Calculated properties

DFT (PBEsol) predicts that monoclinic Bi1 Na2 O4 Y1 (P2/m) (at 5 GPa) (remark: doubtful: two programs disagree under PBEsol) has a static ε_r of 27.6.
DFT (r2SCAN) gives trigonal Ba2 Ca1 O9 Sr1 Ta2 (P-3m1) an effective mass of electrons of 0.67 m₀.
DFT (PBEsol) gives Ba2SrAg (P4mm) (on the lattice of Ba2SrZn) an ab-plane electron-phonon resistivity at room temperature of 60.69 uOhm cm, a phonon resistivity ρ_ph parallel to c at room temperature of 61.66 uOhm cm, an e-ph coupling constant of 0.393 and a mean free path l_e of conduction electrons at room temperature of 5.440 nm.
DFT (r2SCAN) predicts that rhombohedral ordered In0.125Ga0.375Al0.5Sb (R3m) has a lowest zone-centre optic mode frequency (negative when imaginary) of 24.29 cm^-1, a lattice thermal conductivity at room temperature, averaged over x, y and z of 19.20 W/(m·K), a κ_L (⊥ c, 300 K) of 22.33 W/(m·K) and a directionally averaged lattice thermal conductivity at room temperature without isotope scattering of 19.51 W/(m·K).
DFT (PBEsol) predicts that K6S2Se (I4/mmm) has an effective mass of electrons of 0.34 m₀.
DFT (r2SCAN) gives trigonal Ba1 Bi1 O6 V1 (P312) (remark: without LO-TO splitting) a highest optical phonon frequency at Γ of 671 cm^-1.
PET-OMat-S (machine-learned potential) gives trigonal Au1 Ca1 Cu1 La1 (P3m1) a Hill-averaged shear modulus G_H of 17.18 GPa, a Hill-averaged Young's modulus of 46.31 GPa, a C11 of 70.69 GPa, a C12 of 41.59 GPa, a C13 of 35.53 GPa and a C33 of 91.87 GPa.
DFT (PBEsol) gives tetragonal Cu2 Ga2 Y1 (I4/mmm) a mass density of 7.151 g/cm³, a ⟨d_NN⟩ of 2.530 Å, a unit-cell parameter a of 4.007 Å, a unit-cell parameter c of 10.28 Å and an avg. NN distance at the Cu site (5 neighbors) of 2.423 Å.
r2SCAN+SOC gives Y3ScCu4 (P4/mmm) an E_form of -0.25 eV atom⁻¹.
r2SCAN+rVV10 gives monoclinic Fe1 Ni5 (P2/m) a net spin moment of 1.10 μB/atom.
r2SCAN+D3(BJ) gives triclinic Al1 Br2 Cl1 (P1) a V/N of 25.7 Å³ per atom.
DFT (PBEsol) gives trigonal Be1 S1 Se3 Zn3 (P3m1) a Debye temperature Θ_D from the average sound velocity of 319.5 K.
r2SCAN+D3(BJ) gives tetragonal Al1 Li1 O2 (I-42d) a static ε_r of 5.7.
DFT (r2SCAN) predicts that monoclinic Co1 In1 O4 (P21/c) has a mass density of 6.216 g/cm³, a ⟨d_NN⟩ of 1.874 Å, a unit-cell parameter a of 5.434 Å, a cell length b of 4.689 Å, a unit-cell parameter c of 5.249 Å and a ∠(a, c) of the conventional cell of 108.2 °.
PET-OMat-S (machine-learned potential) predicts that tetragonal Ga1 Ir2 Zr1 (I4/mmm) has a V/N of 16.1 Å³ per atom.
mBEEF predicts that monoclinic La2 Sb1 Se1 (C2/m) has a density of electronic states g(E) within roughly 0.4 eV on either side of the Fermi level of 0.503 states/eV per atom.